First-principles data

r²SCAN+D3(BJ) predicts that a free-standing 2D crystal of ZrTiTe₄ (No. 12) (2 layers) has an average distance from each atom to its closest neighbor of 2.812 Å, a z_max − z_min of the atomic positions of 10.36 Å and an average interlayer spacing of 6.704 Å.
DFT-PBEsol predicts that Zr₂BTe(11-20) (No. 194) (5.4 Å film) has a surface formation energy of 2.0 J/m^2.
DFT-r2SCAN gives neutral antisite Zn on the Y sublattice (site 3 of 3) in Y₆ZnGeN₈ (No. 111) (32-atom cell) a calculated largest eigenvalue gap in the neighborhood of the Fermi level of 0.684 eV and a calculated occupied-unoccupied gap of 0.000 eV.
HSE12s gives the (10-10) surface of InSbSe2 (R-3m) (9.6 Å film) a calculated band gap of 0.4 eV.
DFT (LDA) gives the (11-20) surface of YHfP2 (R-3m) (7.6 Å film) (remark: doubtful: it includes the strain energy of another functional's geometry) a surface formation energy of 1.8 J/m^2.
vdW-DF-C09 predicts that a neutral Ti interstitial in TiNbC (No. 160) (24-atom cell, from the pure elements) (remark: doubtful: it includes the strain energy of another functional's geometry) has a defect formation enthalpy ΔH_f of 4.2 eV.
DFT-HSE06 gives a neutral Mg vacancy in MgY₂Ga₂ (No. 127) (30-atom cell) a DOS near E_F (about ±0.4 eV) of 0.588 states/eV per atom.
DFT-r2SCAN predicts that Fe2Ni3 (C2/m) has a net magnetization of 1.6 Bohr magnetons per atom. In the lab, Fe0.4Ni0.6 (alloy, Fm-3m) shows a saturation moment per atom of 1.45 μB.
DFT-r2SCAN gives the (110) surface of Ga7Al3 (C2/m) (11.5 Å film) a DOS near E_F (about ±0.2 eV) of 0.339 states/eV per atom.
DFT-HSE06 predicts that a (100)-oriented slab of TiWCu (about 8 Å thick (on the ordered crystal's own axes), with Pt for the outermost Cu) has a calculated band gap of 0.0 eV.
LAK gives neutral antisite Mo on the Zr sublattice (site 2 of 2) in Zr₃TiMo₂N₆ (No. 2) (36-atom cell) a DOS near E_F (about ±0.4 eV) of 0.370 states/eV per atom.
rVV10 gives a neutral Bi interstitial in Bi₃Sb₃Se₂Te₇ (No. 1) (30-atom cell) a calculated occupied-unoccupied gap of 0.000 eV.